Simulation summary

## indium carbide In2C (#194)
TM results
average volume per atom: 18.5 Å3/atom